First-principles data

a-InGaZnO4, H atom (neighbours Zn at 1.78 Å (which has 3 O), In at 1.92 Å (5 O); nearest O at 2.59 and 2.71 Å) at an O vacancy holding one H (charge 0; as H on metal; the missing O was bonded to 1 In, 1 Ga and 2 Zn; nearest metals Ga at 2.0 Å, Zn at 2.2 Å, In at 2.3 Å, Zn at 2.4 Å and In at 3.5 Å); LAK on r2SCAN geometries (remark: not checked against measurements; a learned potential made the glass; it may ionize in a larger cell; this form is never the stable one in HSE06); ¹H isotropic hyperfine coupling constant 68.7 MHz; ¹H A-tensor principal value (smallest by absolute value) 64.1 MHz; A_mid(¹H) (hyperfine principal value of intermediate magnitude) 64.9 MHz; principal ¹H hyperfine coupling constant of greatest magnitude 77.2 MHz
amorphous Ga-Zn oxide (Ga:Zn = 2:1), H atom (neighbours Zn at 1.66 Å (which has 3 O), Ga at 1.83 Å (4 O); nearest O at 2.40 and 2.54 Å) at an O vacancy holding one H (charge 0; as H on metal; the missing O was bonded to 2 Ga and 2 Zn; nearest metals Zn at 1.9 Å, Ga at 2.0 Å, Zn at 2.4 Å, Ga at 2.4 Å and Zn at 3.4 Å); HSE06 on r2SCAN geometries (remark: not checked against measurements; a learned potential made the glass; it may ionize in a larger cell; this form is never the stable one in HSE06); ¹H isotropic hyperfine coupling constant 55.3 MHz; ¹H A-tensor principal value (smallest by absolute value) 52.1 MHz; A_mid(¹H) (hyperfine principal value of intermediate magnitude) 53.4 MHz; principal ¹H hyperfine coupling constant of greatest magnitude 60.3 MHz
non-crystalline In–Ga–Zn oxide with [In]:[Ga]:[Zn] = 2:3:1, H atom (neighbours Ga at 1.62 Å (which has 3 O), In at 2.17 Å (5 O); nearest O at 2.66 and 2.78 Å) at an O vacancy holding one H (charge 0; as H on metal; the missing O was bonded to 1 In, 2 Ga and 1 Zn; nearest metals Ga at 1.8 Å, Ga at 2.2 Å, In at 2.4 Å, Zn at 2.9 Å and Ga at 3.6 Å); LAK on r2SCAN geometries (remark: not checked against measurements; a learned potential made the glass; it may ionize in a larger cell; this form is never the stable one in HSE06); ¹H isotropic hyperfine coupling constant 5.5 MHz; ¹H A-tensor principal value (smallest by absolute value) 4.2 MHz; A_mid(¹H) (hyperfine principal value of intermediate magnitude) 4.3 MHz; principal ¹H hyperfine coupling constant of greatest magnitude 7.9 MHz
non-crystalline In–Ga–Zn oxide with [In]:[Ga]:[Zn] = 4:1:1, H atom (neighbours In at 1.86 Å (which has 5 O), In at 1.90 Å (5 O); nearest O at 2.35 and 2.46 Å) at an O vacancy with one H 4.0 Å away (charge 0; as H on metal; the missing O was bonded to 3 In and 1 Ga; the metals nearest to the vacant site are In at 1.8 Å, In at 1.9 Å, In at 2.5 Å, In at 3.3 Å and In at 3.4 Å); LAK on r2SCAN geometries (remark: not checked against measurements; a learned potential made the glass; it may ionize in a larger cell; this form is never the stable one in HSE06); ¹H isotropic hyperfine coupling constant 14 MHz; ¹H A-tensor principal value (smallest by absolute value) 12.8 MHz; A_mid(¹H) (hyperfine principal value of intermediate magnitude) 13.5 MHz; principal ¹H hyperfine coupling constant of greatest magnitude 15.8 MHz